First-principles data

Compound, Symmetry, Theory, Mean nearest-neighbour (NN) distance of titanium for a coordination number of 5 [angstrom]
strontium titanium oxide, "P2₁/m, no. 11", r2SCAN, 1.916